First-principles data

crystal	symmetry	case	functional	remark	result
hexagonal La2O3	P-3m1	F on O's site next to Hf on La's site, charge -1, spin 1/2, on the O site with 6 La at a mean 2.73 Å, about C1 symmetry, nucleus: La with 7 O at 2.39 to 2.99 Å, 3.75 Å from the atom with the most spin	PBEsol on HSE06 geometries	the cell is far too small for this state; the isotropic part lacks core polarization	¹³⁹La isotropic hyperfine coupling constant 22.5 MHz; b(¹³⁹La) (A∥ = a_iso + 2b) 8.72 MHz
Hf atom occupying an W site in amorphous WSi2	-	mean over sites	r²SCAN	not checked against measurements; a learned potential made the glass; other atoms move most in some hops; only 2 sites gave a value; sites were chosen for an easy hop of the host's atom	Q − Q_self for the vacancy hop, with W as the self-diffusing atom (barrier difference less binding) -1.59 eV
HfZrO4	Pc	Ta on Hf's site, polar orthorhombic phase, Hf and Zr in alternate (001) planes, charge -1, spin 1, about C1 symmetry, nucleus: O with 1 Hf at 2.09 Å, 1 Zr at 2.10 Å and 1 Ta at 2.11 Å, 2.11 Å from the atom with the most spin	r²SCAN on HSE06 geometries	in a test radical the isotropic part was over 25% off the all-electron value	¹⁷O isotropic hyperfine coupling constant 0.51 MHz; anisotropic ¹⁷O hyperfine coupling constant b (A∥ = a + 2b) 0.77 MHz
IGZO	#10	Rh on the Ga site (Rh_Ga), Ga and Zn ordered in rows, charge 0, spin 1, about Cs symmetry, nucleus: Ga with 5 O at 1.87 to 2.19 Å, 3.35 Å from the atom with the most spin, mean of 2 alike	r²SCAN on HSE06 geometries	the isotropic part lacks core polarization; in a test radical the isotropic part was over 25% off the all-electron value	⁶⁹Ga isotropic hyperfine coupling 25.4 MHz; Ga-69 dipolar hyperfine constant A_dip (A∥ = A_iso + 2A_dip) 1.78 MHz
gaseous FeF(CO)	-	name: carbonylfluoroiron	G0W0@ωB97X-D3(BJ)//ωB97X-D3(BJ)	not checked against measurements	binding energy of occupied level 7, counted from the highest, with levels of like energy grouped 13.4 eV; binding energy of occupied level 8, counted from the highest, with levels of like energy grouped 16.5 eV; binding energy of occupied level 9, counted from the highest, with levels of like energy grouped 16.5 eV; binding energy of occupied level 10, counted from the highest, with levels of like energy grouped 19.7 eV; binding energy of occupied level 11, counted from the highest, with levels of like energy grouped 33.7 eV; binding energy of occupied level 12, counted from the highest, with levels of like energy grouped 35.4 eV
outward diffusion of B at the Sc-terminated ScSi(010) surface	-	axes c < a < b, 1.7 B atoms/nm², from its most stable site up to 2.15 Å deep to that on the surface	BEEF-vdW on rescaled rev-vdW-DF2 geometries	not checked against measurements; run without spin, though it may be magnetic; metastable, as a structure with a displaced host atom lies over 1 eV lower	overall classical barrier height (ZPE excluded) 0.48 eV
gaseous RhH(CO)4	-	name: tetracarbonylhydridorhodium	binary-encounter-Bethe (BEB) theory on G0W0 levels//ωB97X-D3(BJ)	not checked against measurements	total electron ionization (EI) cross-section maximum 18.0 Å²; energy of the electron-impact ionisation cross-section maximum 89 eV
bilayer of one H-MoTe2 layer on one polar CuBiP2S6 layer	-	√3×√3 on 1×1 cells, rotated by 30°, the polar layer strained to fit, the polar layer's dipole away from H-MoTe2, which lies on its side without the Cu	HSE06 on r²SCAN+rVV10 geometries	not checked against measurements	valence band offset (H-MoTe2's edge minus the polar layer's) 1.434 eV; valence band edge of H-MoTe2 relative to the vacuum below the polar layer -4.927 eV; conduction band offset (H-MoTe2's edge minus the polar layer's) 0.120 eV; conduction band edge of H-MoTe2 relative to the vacuum below the polar layer -3.393 eV
amorphous SiO2 with 4.1 OH per nm²	-	etch step (*O)2Si(OH)2 + H2O(g) + H2O(g) → (*O)Si(OH)3 + *OH + H2O(g) (H2O breaking the Si-O back bond, with a second H2O as the proton's relay), at a site where one Si atom starts bonded to O at 1.60, O at 1.63, O at 1.64, O at 1.64 Å, 1.45 nm² cell	ωB97M-V//r²SCAN+rVV10 with a CCSD(T) cluster correction	not checked against measurements; one patch of a glass that a learned potential made; one site of one small amorphous model; the surface is metastable, as it has a lower form	energy change of reaction, separated reactants to products after desorption -0.14 eV; energy of reaction from the isolated reactants to the adsorbed products, without desorption -0.80 eV
the reaction H2O2* → OOH* + H* on Rh(111) precovered with 11.9 O per nm²	-	1.01 nm² cell	r²SCAN+rVV10//rev-vdW-DF2	the same calculation in rev-vdW-DF2 missed its lab check on clean surfaces' barriers; the slab's lower magnetic state isn't used; the clean surface's value is doubtful	ΔΔE_TS (covered − clean, each vs. gas phase) 0.66 eV
amorphous Ga-Zn oxide (Ga:Zn = 5:1)	-	O atom (bonded to 3 Ga at 1.83 to 1.91 Å), defect-free, quenched sample 5	r²SCAN	such values missed their lab check; a learned potential made the glass	¹⁷O quadrupole coupling constant (C_Q) 5.52 MHz; quadrupole asymmetry parameter η 0.34
H2O2-mediated Al–O bond scission in the Al2O3 model cluster Al(OH)F(H2O)-OAl(OH)2(H2O) in water without cleavage of the etchant's O–O bond	-	3 further explicit waters, etchant at 1 mol/L, a path on which the metal first binds the new group	r²SCAN-D4/SMD//B3LYP-D4	this method missed its lab check; includes the metal's uptake of water; the metal may hold too few waters; forms with a further bridge, which can be much lower, were left out	free energy of the pre-reaction complex with respect to the isolated reactants at 25 °C -35.5 kJ/mol
atomic hydrogen on the Si-terminated (011) surface of IrSi (lattice axes b < a < c), precovered with 8.9 CH3 per nm²	-	1.57 nm² cell	rev-vdW-DF2	this method missed its lab check on clean surfaces; the layer has a lower arrangement that the search missed	energy of formation from H2(g) -0.62 eV; adsorption energy difference from the bare surface (positive if weaker) -0.26 eV
the aqueous equilibrium [Bi(H2O)8]³⁺ + C10H12N2O8⁴⁻ ⇌ [Bi(C10H12N2O8)(H2O)2]⁻ + 6 H2O	-	ligand, in any protonation state: ethylenediaminetetraacetate	ωB97M-V/SMD//B3LYP-D4 with no outer waters	this method missed its lab check; the method's mean absolute error on like measurements is 9.3 log units	lg K for complex formation at 25 °C 58.0; standard reaction Gibbs energy at 25 °C -330.8 kJ/mol
intermediate in the aqueous oxidation of the Si-Si bond of SiH(OSiH3)(SiH3)-SiH3 (a cluster model of silicon's native oxide) by peracetic acid with HF	-	3 further explicit waters, etchant at 1 mol/L, its parts already together, multistep oxidation; at this point: adduct	B3LYP-D4/C-PCM	-	length of the Si–Si bond to the leaving group 2.364 angstrom
amorphous In-Ga oxide (In:Ga = 2:1)	-	metal with the most spin at an O vacancy (charge +1)	LAK on r²SCAN geometries	not checked against measurements; a learned potential made the glass; the isotropic part lacks core polarization; such forms are almost never the stable ones; most sites may ionize in a larger cell; some sites ionize in HSE06	mean signed A_iso of ⁶⁹Ga over 7 sites where that is Ga 1786 MHz; minimum isotropic hyperfine coupling constant of ⁶⁹Ga over 7 sites where that is Ga 1183 MHz; isotropic ⁶⁹Ga hyperfine coupling, highest of 7 sites where that is Ga 2661 MHz; 1σ spread of ⁶⁹Ga A_iso over 7 sites where that metal is Ga 542 MHz
wurtzite AlN	P63mc	Ga on Al's site next to a vacancy of N, net spin 1 μB at charge 0 and 0 μB at charge -1, in a metastable form at charge 0	DD-r²SCAN	a lower electronic state was found; such values missed their lab check	energy released on relaxing charge state 0 from the equilibrium geometry of charge state -1 to its own 0.84 eV; S_HR in charge state 0, from the geometry of charge state -1 16; effective mode energy in charge state 0, one-dimensional 0/-1 configuration coordinate 46 meV; energy released on relaxing charge state -1 from the equilibrium geometry of charge state 0 to its own 0.81 eV; S_HR in charge state -1, from the geometry of charge state 0 15; effective mode energy in charge state -1, one-dimensional 0/-1 configuration coordinate 47 meV
gaseous ScCl3(NHMe2)	-	name: trichloro(dimethylamine)scandium	G0W0@ωB97X-D3(BJ)//ωB97X-D3(BJ)	not checked against measurements	binding energy of occupied level 7, counted from the highest, with levels of like energy grouped 14.8 eV; binding energy of occupied level 8, counted from the highest, with levels of like energy grouped 15.4 eV; binding energy of occupied level 9, counted from the highest, with levels of like energy grouped 16.8 eV; binding energy of occupied level 10, counted from the highest, with levels of like energy grouped 17.3 eV; binding energy of occupied level 11, counted from the highest, with levels of like energy grouped 18.6 eV; binding energy of occupied level 12, counted from the highest, with levels of like energy grouped 22.7 eV
single F-for-Ru substitution in the uppermost atomic plane of Ru(10-11)	-	F relaxes off the site	BEEF-vdW on rescaled rev-vdW-DF2 geometries	the same calculation in rev-vdW-DF2 missed its lab check on pure metals	substitution energy ΔE_sub (F source: HF gas minus 0.5 H2, Ru sink: solid Ru) 0.15 eV; E_segr from a like site at 4.4 Å depth to this site (negative if exothermic) -4.23 eV
gas-phase abstraction Nb((CH3)3CN)(N(CH3)2)3 + OH → Nb(CH3C(CH2)(CH3)N)(N(CH3)2)3 + H2O	-	-	PW6B95-D3(BJ)//ωB97X-D3(BJ)	the same calculation in ωB97M-V missed its lab check on activation energies	ΔH‡ (298 K, doublet path, vs. separated reactants) -18.2 kJ/mol
nickel at the Σ13 (510)[001] symmetric tilt boundary of body-centered cubic Mo	-	one solute atom per 0.76 nm²	r²SCAN	not checked against measurements	surface segregation energy from a substitutional site in bulk Mo, solute left at its as-cleaved site (negative if bound) -1.43 eV
V_O–F complex near the Al2O3/GaN(0001) interface	-	4.8 Å into the amorphous Al2O3 from interface 1, the Ga face, (0001), of GaN against Al2O3	r²SCAN	one site in one model; a lower state of another sort isn't counted; a lower structure may be missing; not checked against measurements	energy of reaction for passivation, with the atomic chemical potential fixed by F2 molecules and E_F at the centre of the GaN band gap (negative if energy is released) -5.96 eV; HF-based passivation reaction energy with 1/2 H2 by-product (negative if exothermic), Fermi energy at mid-gap of GaN -3.14 eV
CuAl2	I4/mcm	free-standing 3.11 nm thick (110) film, 29 atomic layers, both faces Al-terminated and cut 1.35 Å above the next Al layer, with 4.9 F atoms/nm² adsorbed in an ordered layer on the top face	r²SCAN	-	vertical distance of fluorine above the slab's uppermost atom 1.11 angstrom; smallest F adatom–Al nearest-neighbour separation 1.85 angstrom
monoclinic zirconia	-	Cl–Al defect pair (Cl_O–Al_Zr), charge 0, on the O site with 3 Zr at 2.05 to 2.16 Å, atom: Cl with 1 Al at 2.30 Å, 2 Zr at 2.50 to 2.53 Å and 7 O at 2.71 to 2.96 Å, part of the defect	PBEsol ΔSCF on r²SCAN geometries	such values missed their lab check, which had only other elements	Cl 2p core-level shift with respect to Cl_O in the +1 charge state -0.38 eV
silicon (100)-(2×1) with a single hydrogen on each dimer atom	-	etch step (*Si)2SiCl2 + Cl2(g) → (*Si)SiCl3 + *SiCl (Cl2 breaking the Si-Si back bond; once the site has reacted with 1 HCl), 1.18 nm² cell	HSE06-D3(BJ)//r²SCAN+rVV10	not checked against measurements	E_ads before reaction (negative = bound) -0.31 eV
reaction Pt(CH3)3(Cp)* → Pt(cyclo[CCHCHCHCH])(CH3)3* + H* on Si-terminated PtSi(011) (axes b < a < c) precovered with 5.7 I per nm²	-	1.58 nm² cell	harmonic transition-state theory on r²SCAN+rVV10//rev-vdW-DF2	the same calculation in rev-vdW-DF2 missed its lab check on clean surfaces' barriers; the layer rearranges into a higher form than its reference, and a lower one may exist; may be too fast, as any rise to the separated fragments isn't counted	common logarithm of the reaction probability per surface collision from the gas phase at 300 °C, layer blocking not included -18.5
ZrSiO4	I41/amd	Ti on Si's site	r²SCAN	this charge state isn't settled	Ti local moment for q = -1 (PAW sphere) 0.70 μ_B
indium zinc oxide (amorphous, 1 In per 5 Zn)	-	Zn atom (bonded to 4 O; 2.49 Å from the defect) at an O vacancy (charge 0; the missing O was bonded to 2 In and 2 Zn; nearest metals In at 1.5 Å, Zn at 2.0 Å, In at 2.5 Å, Zn at 2.5 Å and Zn at 3.3 Å)	r²SCAN	not checked against measurements; a learned potential made the glass; includes a lasting rearrangement of the glass; with the core hole its sign may differ	Zn 1s binding energy shift in the initial-state approximation, relative to the Zn mean in the pristine film 0.29 eV; Zn 1s binding energy shift in the initial-state approximation, relative to the same atom without the defect 0.27 eV
tantalum disilicide	#180	O interstitial defect (O_i), another low site, O next to 2 Si and 2 Ta, 1.40 Å from the nearest ideal Si site	r²SCAN	rough, from a coarse k-mesh	defect relaxation volume 10.8 Å3
Al2SbAs	#115	Se on the As site (Se_As), an ordered alloy	r²SCAN+rVV10 with HSE06 band edges + a hydrogenic model with r²SCAN's band mass	spin-orbit coupling matters here, and is left out; this method missed its lab check	(+1/0) level relative to the valence band maximum 1.31 eV; (+1/0) level's depth below the conduction band minimum 0.02 eV
aqueous cleavage of the Si-O bond of SiH(SiH3)2-OH (a cluster model of silicon) by acid hydrolysis with H3O⁺	-	3 further explicit waters, etchant at 1 mol/L, associative path	DLPNO-CCSD(T)/CBS//B3LYP-D4 plus ωB97M-V/SMD solvation	this method missed its lab check; probably too high, as the hydronium must stay beside the bond	largest free energy barrier at 25 °C measured from the reactants or any preceding minimum 62.0 kJ/mol; log10 of the pseudo-first-order Eyring rate constant per bond in s⁻¹ at 25 °C and 1 mol/L etchant 1.9
diamond-cubic Ge	Fd-3m	Mg on Ge's site, at the measured lattice, charge -1, spin 1/2, about Cs symmetry, nucleus: Ge with 4 Ge at 2.45 Å, 3.88 Å from the atom with the most spin, mean of 2 alike	PBEsol on HSE06 geometries	not fully relaxed; probably depends on the cell's size; sensitive to the k-mesh	atomic spin population (Voronoi partitioning) 0.025 electrons